Calculated properties

zinc telluride, under +2.4% shear between [110] and [001]; MS-B86bl; mean electron mass 0.09 m_e; vs expt.: unstrained ZnTe (F-43m): electron mass 0.116 m_e (magneto-optical)